Simulation summary

chalcopyrite zinc germanium diarsenide, B(Ge), 1 in every 8 substituted | vdW-DF2 (remark: doubtful: it includes the strain energy of another functional's geometry) | substitution energy 1.10 eV
La₂PbI₂ (P3̄m1, trigonal), Y(La), 1 in every 14 substituted | HSE06+D3(BJ) | substitution energy 0.23 eV
Co₂ZrSi₂ (I4/mmm, tetragonal), Ge(Si), 1 in every 10 substituted | PBEsol | substitution energy 0.81 eV
PtPdTe₂Se₂ (Pc, monoclinic), Br(Te) (next to 1 Pd, 2 Pt and 1 Se), 1 in every 8 substituted | r²SCAN (remark: doubtful: it includes the strain energy of another functional's geometry) | substitution energy 0.22 eV
Cd3Zn5S6Te2 (P3m1), I substituting for S (site 2 of 6), 1 in 18 | PBEsol | substitution energy 1.47 eV
La₄Ga₂Al (R3̄m, rhombohedral), Sn(Ga), 1 in every 8 substituted | HSE06 | substitution energy -0.56 eV
HfNiGa (P6̄2m, hexagonal), Zn(Ga), 1 in every 9 substituted | r2SCAN-L (remark: doubtful: it includes the strain energy of another functional's geometry) | substitution energy 0.55 eV
Ti₂CoCu₃Al₂ (Pm, monoclinic), Ga(Al) (5-fold site), 1 in every 8 substituted | r²SCAN | substitution energy 0.13 eV
SrGa₃Al₄ (P4/mmm, tetragonal), Ge(Al), 1 in every 16 substituted | r²SCAN (remark: doubtful) | substitution energy 0.49 eV
ordered Mg₀.₂₅Cd₀.₅Hg₀.₂₅Te (Amm2, orthorhombic), In(Cd), 1 in every 8 substituted | PET-OMat-S (machine-learned potential) | substitution energy 0.39 eV
La₂Au₄Al₃Si (P4̄m2, tetragonal), Pd(Au) (site 1 of 3), 1 in every 16 substituted | PET-OMat-S (machine-learned potential) | substitution energy -0.26 eV
Sc₅Si₂Te (Fmmm, orthorhombic), I(Te), 1 in every 4 substituted | MS0 (remark: doubtful: it includes the strain energy of another functional's geometry) | substitution energy 1.56 eV
PdBiSe (P213), Pt substituting for Pd, 1 in 8 | PBEsol | substitution energy 0.07 eV
Ba₂ScPd₄Sb₃ (C222, orthorhombic), Sr(Ba), 1 in every 6 substituted | HSE06 | substitution energy 0.03 eV
Ti₆MnP₂ (P31m, trigonal), W(Ti) (12-fold site), 1 in every 18 substituted | PET-OMAD-S (machine-learned potential) | substitution energy 0.51 eV
RuSn₂ (I4/mcm, tetragonal), Mg(Sn), 1 in every 16 substituted | r²SCAN | substitution energy -0.03 eV
Ti₅Nb₃CN₇ (Cm, monoclinic), Mo(Nb) (site 2 of 2), 1 in every 6 substituted | PBEsol | substitution energy 1.50 eV
BaGaGe (P6₃/mmc, hexagonal), Ca(Ba) (site 2 of 2), 1 in every 12 substituted | PET-MAD-S 1.6 (machine-learned potential) | substitution energy 0.47 eV
ordered In₀.₂₅Ga₀.₂₅Al₀.₅P (P4̄m2, tetragonal), Pb(Al) (site 3 of 3), 1 in every 8 substituted | r²SCAN (remark: doubtful) | substitution energy 2.66 eV
TaNbNi2Al4 (Cm), W substituting for Ta, 1 in 4 | HSE06 | substitution energy 0.22 eV
La6NbO12 (R-3), Sr substituting for La, 1 in 12 | r²SCAN | substitution energy 4.25 eV
UAu₂Sn (R3̄m, rhombohedral), As(Sn), 1 in every 8 substituted | LDA (remark: doubtful: it includes the strain energy of another functional's geometry) | substitution energy 0.55 eV
Rb₅NaO₂Te (P4/mmm, tetragonal), Cl(Te), 1 in every 4 substituted | PBEsol | substitution energy -0.84 eV
Hf₂VPd₂Ni₂As₄ (Pm, monoclinic), In(Pd) (10-fold site), 1 in every 6 substituted | PBEsol | substitution energy 2.54 eV
In4P3Sb (Pmm2), Fe substituting for In (next to 2 P and 2 Sb), 1 in 16 | PBEsol | substitution energy 1.32 eV
InGaSb2 (Pmc21), Al substituting for In, 1 in 8 | PBEsol | substitution energy -0.08 eV
In₂NP (P3m1, trigonal), Zr(In) (site 2 of 6), 1 in every 18 substituted | PBEsol (remark: doubtful) | substitution energy -1.67 eV
SnAl₄O₇ (Pmn2₁, orthorhombic), Se(O) (site 4 of 4), 1 in every 28 substituted | vdW-DF-cx (remark: doubtful: it includes the strain energy of another functional's geometry) | substitution energy 5.17 eV
Ag₄SiSe₄ (Cm, monoclinic), Pb(Ag) (site 2 of 3), 1 in every 16 substituted | PET-OMat-S (machine-learned potential) | substitution energy -0.30 eV
MgZrGa6 (P4/mmm), Hg substituting for Ga (site 2 of 2), 1 in 24 | PBEsol | substitution energy 0.33 eV
Sr₃Nb₄O₁₂ (Im3̄, cubic), Ta(Nb), 1 in every 8 substituted | LDA (remark: doubtful: it includes the strain energy of another functional's geometry) | substitution energy -0.98 eV
PuCo₂Si₂ (Fmmm, orthorhombic), Pt(Co), 1 in every 12 substituted | PBEsol | substitution energy -0.57 eV